First-principles data

According to r²SCAN, Nb5W4Al (space group P4/mmm) has a lattice constant a of 3.271 Å and a lattice constant c of 15.72 Å.

According to r²SCAN, a substitutional Sc impurity at the Ta site in TaNi5 (space group Cmmm) (substituted fraction x = 1/6) has a lattice constant a of 3.599 Å, a lattice constant b of 10.62 Å, a lattice constant c of 3.616 Å, a mean distance from the doped site to its 12 nearest neighbours of 2.579 Å and a change in volume per atom of 0.257 %.

At the r²SCAN level, CaIn2SnTe4 (space group P2/m) shows a lattice constant a of 7.726 Å, a lattice constant b of 4.434 Å and a lattice constant c of 7.808 Å.

At the r²SCAN level, Ca substituting for Na in NaLa2RuO6 (space group P21/c) (1 in 4) (remark: not the ground state) shows a lattice constant a of 5.626 Å, a lattice constant b of 5.915 Å, a lattice constant c of 9.814 Å, a mean distance from the doped site to its 6 nearest neighbours of 2.274 Å and a change in volume per atom of 0.589 %.

According to r²SCAN, a substitutional Cu impurity at the Au site (site 1 of 2) in YAu3 (space group Pmmn) (substituted fraction x = 1/24) has a lattice constant a of 4.999 Å, a lattice constant b of 6.189 Å, a lattice constant c of 5.094 Å, a mean distance from the doped site to its 12 nearest neighbours of 2.984 Å and a change in volume per atom of -0.680 %.

At the r²SCAN level, a substitutional Si impurity at the C site in hexagonal tungsten monocarbide (Si doping level: 25%) shows a lattice constant a of 3.012 Å, a lattice constant c of 2.958 Å, a mean distance from the doped site to its 6 nearest neighbours of 2.351 Å and a change in volume per atom of 12.06 %.

According to r²SCAN, PdAuAgIn (space group I-4m2) has a lattice constant a of 4.237 Å and a lattice constant c of 7.751 Å.

According to r²SCAN, Au2ZnGa2 (space group P-3m1) has a lattice constant a of 4.407 Å, a lattice constant c of 5.317 Å, a density of 11.12 g/cm³, a mean distance to the nearest neighbour of 2.588 Å and a shortest distance between two atoms of 2.554 Å.